{"compound": "HfSiO4", "space_group": "I41/amd", "system": "silicon on the hafnium site next to silicon on the hafnium site, charge +3, spin 3/2, about C1 symmetry, nucleus: O with 1 Si at 1.64 Å and 2 Hf at 2.15 to 2.22 Å, 4.43 Å from the atom with the most spin", "method": "PBEsol on HSE06 geometries", "isotropic ¹⁷O hyperfine coupling a [MHz]": -2.56, "axial ¹⁷O hyperfine coupling b (A∥ = a + 2b) [MHz]": -4.39, "quadrupole coupling eQVzz/h of ¹⁷O [MHz]": -2.19, "net spin on the atom (in its Voronoi cell) [electrons]": 0.081}